{"compound": "single-layer WS2 stacked on polar single-layer CuInP2Se6", "system": "2×2 on 1×1 supercell, polar layer strained to match, polarization pointing away from WS2, which sits on the Cu-free side", "method": "r2SCAN+rVV10", "remark": "not checked against measurements", "calculated bandgap [eV]": 1.48}